Calculated properties

Calculations on the reaction Sn* + 4 F* + 2 SiH4(g) → Sn vacancy + SnH2F2(g) + 2 SiH3F(g) at a top Sn atom (originally bonded to 6 F) on SnF4(001) surface (cell area 1.65 nm²) with rev-vdW-DF2//r²SCAN+rVV10 (remark: r2SCAN+rVV10 missed its lab check on which materials etch) yield a net reaction energy per atom removed of 1.52 eV. With ωB97M-V//r²SCAN+rVV10, we obtain for the etch reaction LaCl3(s) + 2 CH3COOH(g) → LaCl(CH3COO)2(g) + 2 HCl(g) of bulk LaCl3 [P63/m] (remark: only r2SCAN+rVV10 has a lab check's verdict) a net reaction energy per atom removed of 3.28 eV. Calculations on the etch reaction 1/2 Al2O3(s) + 3 HCl(g) + DME(g) → AlCl3(DME)(g) + 1.5 H2O(g) (DME = 1,2-dimethoxyethane) of bulk Al2O3 [R-3c] with RPBE//r²SCAN+rVV10 (remark: only r2SCAN+rVV10 has a lab check's verdict) yield a net reaction energy per atom removed of -0.30 eV. With r²SCAN+rVV10, we obtain for the reaction Zr* + 4 F* + Hdmae(g) → Zr vacancy + ZrF3(dmae)(g) + HF(g) (dmae = 2-dimethylaminoethoxide) at a top Zr atom (originally bonded to 6 F; already out on the surface, 6.4 Å from its lattice site) on m-ZrO2(-111) fluorinated to 18.0 F per nm² (for a reconstructed variant of the surface, lateral cell area 1.33 nm²) (remark: this method missed its lab check on which materials etch; the surface has many rebuilt forms, and lower ones may exist; the surface is metastable, as it has a lower form) a net reaction energy per atom removed of 2.24 eV.